DFT results

compound & symmetry & theory & result & expt. \\
\hline
orthorhombic aluminum antimonide (AlSb) & Immm, orthorhombic & PBE & ΔH$_f$ 0.06 eV atom⁻¹ & AlSb (zincblende, F-43m): formation enthalpy -50.4 kJ/mol, or -0.261 eV/atom (298.15 K) \\
monoclinic GaInSiO$_4$ & C2/m, monoclinic & PBEsol & density of electronic states g(E) within roughly 0.4 eV on either side of the Fermi level 0.154 states/eV per atom & - \\